DFT results

compound & space group & method & result \\
\hline
tetragonal CoHf$_4$Ge & No. 124 & DFT (r2SCAN) & Hf 5d contribution to N(E$_F$) in states per eV per Hf atom 1.24; Co 3d contribution to N(E$_F$) in states per eV per Co atom 0.94; Ge 4s contribution to N(E$_F$) in states per eV per Ge atom 0.028; Ge 4p contribution to N(E$_F$) in states per eV per Ge atom 0.18 \\
hexagonal Ga$_9$Tl$_3$O$_2$S$_{13}$ & No. 174 & r2SCAN shifted to the HSE06 gap & lowest photon energy with direct absorption coefficient α$_{dir}$ ≥ 1 μm⁻¹ 3.24 eV; computed offset of the absorption onset above the band gap 0.24 eV; lowest photon energy with direct absorption coefficient α$_{dir}$ ≥ 10 μm⁻¹ 3.99 eV; α$_{direct}$ at λ = 589 nm 0.00 per μm; ideal PCE at 0.5 μm absorber thickness (direct transitions only) 2.8 % \\
trigonal Sn$_2$CuNi & No. 164 & DFT (r2SCAN) & Ni–Cu nearest-neighbor distance 2.53 Å; Ni–Sn nearest-neighbor distance 2.60 Å \\
orthorhombic FeCrW & No. 74 & DFT (r2SCAN) & bulk elastic modulus 230 GPa \\